[PBEsol] ordered Ga0.75Al0.25As [P3m1], (11-20) surface, 4.0 Å thin film: ionization potential = 5.60 eV
[PET-OMAD-S (machine-learned potential)] Pb3Sn2SeTe4 [I4mm], (100) surface, 6.7 Å thin film: surface energy = 0.47 J/m2
[rev-vdW-DF2] Ge2SSe [Pmn21], Ga substituting for Ge (next to 3 S), 1 in 16: substitution energy = 0.18 eV
[PET-OMAD-S (machine-learned potential)] ordered BaI1.75Cl0.25 [Pm]: transverse speed of sound in a polycrystal = 1.199 km/s, elastic Debye temperature = 118.2 K
[PBE] Hg2ZnTe3 [Imm2], (010) surface, 13.8 Å thin film: mean distance to the nearest neighbour = 2.733 Å, distance between the film's outermost nuclei = 11.67 Å, shortest distance between two atoms = 2.649 Å
[WC] ZrTaNbMo3C6 [Pm]: calculated band gap = 0.00 eV
[EAM (force field)] NiCu2 [C2/m]: volume = 11.6 Å³/atom
[r²SCAN] ScCu3In2O6 [C2/m], neutral H interstitial, 36 atoms/cell: net spin moment of the cell = 1 μB, largest spin moment on one atom = 0.221 μB
[PBE] Ta2MoCo [Fm-3m], (110) surface, 6.6 Å film: density of states within about 0.2 eV of the Fermi level = 0.980 states/eV per atom, spin polarisation near the Fermi level = -1.75 %, largest spin moment on one atom = 0.976 μB
[PBEsol] Sn3PbS4 [Pm-3m] (remark: doubtful: the cell and its end members may not have kept one structure): energy of mixing from PbS and SnS in the Fm-3m structure = 6.042 meV/atom
[PBE] Li2AgGe [R-3m], (10-11) surface, 7.7 Å thin film: mean distance to the nearest neighbour = 2.616 Å, distance between the film's outermost nuclei = 8.017 Å, shortest distance between two atoms = 2.570 Å
[r2SCAN+D3(BJ)] RbThCuS3 [Cmcm], neutral H interstitial, relative to the pure elements, supercell of 36 atoms (remark: doubtful: it includes the strain energy of another functional's geometry): formation energy = 1.87 eV
[PBE] BaSrHfTiO6 [F-43m], neutral antisite Sr on the Ba sublattice, 40 atoms/cell: calculated widest gap near the Fermi level = 2.473 eV, calculated gap between filled and empty levels = 2.473 eV
[r²SCAN] ordered Hf0.5Ti0.5C [R-3m], neutral antisite Hf on the Ti sublattice, 28 atoms/cell: mean outward shift of the defect site's first shell of neighbours = 0.041 Å, largest shift of a host atom = 0.041 Å
[r2SCAN+D3(BJ)-ATM] 4H-ZnS [P63mc], neutral S vacancy (site 2 of 2), 32-atom cell: calculated widest gap near the Fermi level = 1.914 eV, calculated gap between filled and empty levels = 1.914 eV [experiment: undoped ZnS (4H, P63mc): band gap 3.85 eV]
[r2SCAN+D3(BJ)] ordered MoSe1.25S0.75 [Cm], W-for-Mo substitution (site 2 of 4), on 1 of 8 sublattice sites: calculated widest gap near the Fermi level = 0.982 eV, calculated gap between filled and empty levels = 0.982 eV
[MACE-MPA-0 (machine-learned potential)] Fe5PtNi4 [P2/m]: formation energy = -0.07 eV/atom
[PBE] Si2GeC [P-4m2]: bulk modulus = 115 GPa
[HSE06@PBE] silver tetrachloroaluminate [C2/m], two-dimensional structure, 1 layer thick: calculated smallest direct gap = 4.941 eV
[HSE06@PBE] ZnGeBr6 [R3], sheet, 3 layers (remark: doubtful): ionization potential = 7.76 eV
[r²SCAN] ordered PbTe0.5Se0.5 [P4/mmm]: volume = 32.1 Å³/atom
[PBE] HfZrSi2O8 [I-4m2], neutral vacant Si site (site 2 of 2), 36 atoms/cell: net spin moment of the cell = 4 μB
[PBEsol] LiBSiO4 [I-4], neutral B-on-Si antisite, 35-atom cell, from the pure elements: formation energy = 4.07 eV
[r2SCAN+D4] BiAsSeTe2 [R3m]: calculated gap between filled and empty levels = 0.122 eV